According to DFT-r2SCAN, Ga5PAs4 (I-4m2) (-0.8% biaxial strain in the (001) plane) has a computed band gap of 1.25 eV. Measurements on GaP0.2As0.8 (alloy, F-43m) find a band gap of 1.67 eV (polycrystal, 1e+17 carriers per cm³, 300 K, direct, electroreflectance).